Computed values

formula	symmetry	theory	remark	Debye temperature from elastic constants [K]
NbNiCu2	P4mm	HSE06	-	352.8
Ba2SrSiCl2	Immm	rVV10	-	193.8
BaPb2SnTe4	P2/m	PBEsol	-	177.1
CaFeOS	Cmc21	MACE-MPA-0 (machine-learned potential)	doubtful: it relaxed to a cell whose proportions differ from the given one's by over 8%	338.8
ZnGa2Se3Te	P1	PET-OMAD-S (machine-learned potential)	-	241.3
ordered ZnS0.25Se0.5Te0.25	Cm	PBEsol	-	273.4
MgP2O6	P-31m	PBEsol	-	877.0
Y3GaSe2	Immm	PBEsol	-	322.9